Simulation summary

Pt3Se4 in R-3m
functional: rev-vdW-DF2
net magnetization: 0.00 μB/atom

RhBO3 in R-3c
functional: r²SCAN+rVV10
net magnetization: 0.00 μB/atom

Cs2SiSe4 in C2/m
functional: r2SCAN
net magnetization: 0.00 μB/atom

TlTeI3 in P1
functional: r²SCAN+rVV10
net magnetization: 0.00 μB/atom

Zn3BeS4 in I-42m
functional: HSE06+D3
net magnetization: 0.00 μB/atom

ordered Bi2Te2.5Se0.5 in C2/m
functional: r²SCAN+rVV10
net magnetization: 0.00 μB/atom

Bi2WO6 in Aea2
functional: r²SCAN+rVV10
net magnetization: 0.00 μB/atom

ZnIn2SnN4 in I-42m
functional: r2SCAN
net magnetization: 0.00 μB/atom

LaPdBi in F-43m
functional: HSE06
net magnetization: 0.00 μB/atom

Pb in Fm-3m
functional: r²SCAN+rVV10
net magnetization: 0.00 μB/atom

ZrZn2 in P63/mmc
functional: r2SCAN
net magnetization: 0.38 μB/atom
lab value: ZrZn2 (Fd-3m): saturation moment per atom = 0.0523 μB (polycrystal, zero field, extrapolated from 2-4 T, magnetization)

ThOs2Ge2 in I4/mmm
functional: rev-vdW-DF2
net magnetization: 0.00 μB/atom

antifluorite Na2O
functional: HSEsol
net magnetization: 0.00 μB/atom

MgNb4O10 in P1
functional: r2SCAN
net magnetization: 0.00 μB/atom

MgRuO4 in P2/c
functional: r2SCAN
net magnetization: 0.00 μB/atom

PbGa4O8 in C2/m
functional: HSE06
net magnetization: 0.00 μB/atom

ordered In0.5Ga0.5N in Pmc21
functional: HSE06
net magnetization: 0.00 μB/atom

La2Ag5Al5 in Pmmm
functional: r2SCAN
net magnetization: 0.00 μB/atom

SiTe in P-3m1
functional: rev-vdW-DF2
net magnetization: 0.00 μB/atom

Zr2Fe7 in C2/m
functional: r2SCAN
net magnetization: 1.73 μB/atom

MnTa3Se8 in Imm2
functional: r²SCAN+rVV10
net magnetization: 0.11 μB/atom

Cu2ZnSnSeS3 in Cm
functional: r2SCAN
net magnetization: 0.00 μB/atom

AgCuAl2S4 in I-4
functional: r2SCAN
net magnetization: 0.00 μB/atom

kotoite-type Mg3(BO3)2
functional: r2SCAN
net magnetization: 0.00 μB/atom